1. α-cristobalite SiO2(101) with 4.9 Q³ silanols/nm², C atom (in C6H8Ir; bonded to 2 H and 2 C; one of 2 alike) of the adsorbed product of the step O-H* + Ir(MeCp)(chd) → O-Ir(chd)* + MeCpH (chd = 1,3-cyclohexadiene), surface concentration Γ = 0.61 nm⁻²: PBEsol ΔSCF on r²SCAN+rVV10 geometries (remark: its lab check passed, but had no case like this; the product may have lower forms) BE(C 1s) relative to E_vac of the surface prior to adsorption (single-line experimental calibration) 290.36 eV
2. bare, unpassivated (-111) surface of the monoclinic polymorph of ZrO2, C atom (in C4H9O; bonded to 3 H and C; one of 3 alike) of reacted tBuOH (split into C4H9O (on Zr) and H (on O)), surface concentration Γ = 0.75 nm⁻²: PBEsol ΔSCF on r²SCAN+rVV10 geometries (remark: its lab check passed, but had no case like this; other products may be lower) BE(C 1s) relative to E_vac of the surface prior to adsorption (single-line experimental calibration) 289.67 eV
3. fluorinated monoclinic HfO2(-111), with 18.3 F per nm², C atom (bonded to 3 H and Al; one of 2 alike) of intact adsorbed AlMe2(OiPr), coverage 0.76 per nm²: HSE06 ΔSCF on r²SCAN+rVV10 geometries (remark: its lab check passed, but had no case like this; the surface is metastable, as it has a lower form; a bond of the surface opens) BE(C 1s) relative to E_vac of the surface prior to adsorption (single-line experimental calibration) 289.54 eV
4. amorphous Al2O3 with 7.2 OH per nm², C atom (in a molecule with no bond to the surface; bonded to 2 H, C and Ru; one of 2 alike) of intact adsorbed (2,4-dimethylpentadienyl)(ethylcyclopentadienyl)ruthenium, coverage 0.90 per nm²: r²SCAN ΔSCF on r²SCAN+rVV10 geometries (remark: its lab check passed, but had no case like this; one small patch, and a learned potential made the glass; the surface is metastable, as it has a lower form) BE(C 1s) relative to E_vac of the surface prior to adsorption (single-line experimental calibration) 288.78 eV
5. bare TiN(100), C atom (bonded to 3 H and Zn; one of 2 alike) of intact adsorbed ZnMe2, coverage 0.86 per nm²: r²SCAN ΔSCF on r²SCAN+rVV10 geometries (remark: its lab check passed, but had no case like this; the hole is probably overscreened in this small cell) C 1s core-level binding energy (CLBE, Fermi-level reference, aligned to one measured peak) 284.47 eV
6. silicon (100) surface (2×1) whose dimers each carry one hydrogen atom and one OH group, with all the groups on the same side of the row, C atom (in C16H41HfN4; bonded to 3 H and C; one of 8 alike) of reacted Hf(NEt2)4 (turned into C16H41HfN4 (with H from the slab, on O)), surface concentration Γ = 0.42 nm⁻²: HSE06 ΔSCF on r²SCAN+rVV10 geometries (remark: its lab check passed, but had no case like this; the surface is metastable, as it has a lower form; other products may be lower) BE(C 1s) relative to E_vac of the surface prior to adsorption (single-line experimental calibration) 289.58 eV
7. adsorbate-free β-Si3N4(0001), C atom (in C6H17N2Si; bonded to 3 H and N; C-N 1.49 Å) of reacted SiMe2(NMe2)2 (split into C6H17N2Si (on N and Si) and H (on N)), surface concentration Γ = 0.67 nm⁻²: HSE06 ΔSCF on r²SCAN+rVV10 geometries (remark: its lab check passed, but had no case like this; the surface is metastable, as it has a lower form; other products may be lower) BE(C 1s) relative to E_vac of the surface prior to adsorption (single-line experimental calibration) 290.68 eV
8. bare Cu(111) slab, C atom (in a molecule with no bond to the surface; bonded to H, N and C; one of 2 alike) of intact adsorbed pyrrole, surface concentration Γ = 1.14 nm⁻²: r²SCAN ΔSCF on r²SCAN+rVV10 geometries (remark: its lab check passed, but had no case like this; a charge-transfer final state, so the main line may lie higher) C 1s core-level binding energy (CLBE, Fermi-level reference, aligned to one measured peak) 285.36 eV
9. ZnO(0001) (wurtzite, hydroxylated, 5.6 bridging OH/nm²), C atom (in C6H16NSi; bonded to 3 H and C; one of 4 alike) of reacted SiH3(NiPr2) (split into C6H16NSi (on O) and H (on Zn)), surface concentration Γ = 0.92 nm⁻²: r²SCAN ΔSCF on r²SCAN+rVV10 geometries (remark: its lab check passed, but had no case like this; the slab has an unscreened polarization field; the slab's own field lowers the top's lines by roughly 0.2 eV against the substrate's; other products may be lower) BE(C 1s) relative to E_vac of the surface prior to adsorption (single-line experimental calibration) 288.44 eV